Q: What does WC give for FeIr3 [Pm-3m]?
A: The net magnetic moment μ is 0.78 μ_B/atom.

Q: What does HSE06 give for MnFe3Ni8 [Fmmm] (+1.5% shear strain between [001] and [010])?
A: The net magnetic moment μ is 1.60 μ_B/atom.

Task: estimate the LDA result for NpAsTe [P4/nmm] (uniaxially strained by +1% along [001]).
Answer: net magnetic moment μ 1.18 μ_B/atom

Q: What does r2SCAN+rVV10 give for HgMnH6 [C2/m]?
A: The net magnetic moment μ is 0.38 μ_B/atom.

When CoNi3 (Fm-3m) is measured, the saturation moment per atom is 0.9 μB (extrapolated to 0 K and infinite field, magnetic induction).
Q: What does PBEsol give for CoNi3 [I4/mmm]?
A: The net magnetic moment μ is 0.87 μ_B/atom.

Task: estimate the r2SCAN result for trirutile Cr2TeO6 (ferromagnetic).
Answer: net magnetic moment μ 0.67 μ_B/atom

Q: What does HSE06 give for USnS [P4/nmm] (remark: doubtful: the cells may be in different spin or electronic states, so their differences needn't come from the stated change)?
A: The net magnetic moment μ is 1.01 μ_B/atom.

Task: estimate the LDA result for cubic Laves phase HfCo2.
Answer: net magnetic moment μ 0.00 μ_B/atom